DFT results

bulk AlSb (F-43m) in which 1.56% of the aluminum sites are occupied by carbon (impurity density 2.7×10²⁰ cm⁻³), periodic array of neutral dopants, at the undoped r2SCAN+rVV10 lattice, site symmetry -43m by r2SCAN (remark: not checked against measurements) => interatomic distance from C averaged over its first nearest neighbors (1NN) 2.354 Å, C off-center displacement 0.00 Å, mean bond distance between the atom to be replaced and its first neighbours in the perfect host crystal 2.667 Å